First-principles data

Within RPBE, CsScF4 (space group I-4m2) (remark: doubtful: it relaxed to a cell whose proportions differ from the given one's by over 8%) is found to have an electron effective mass m* of 0.73 m_0.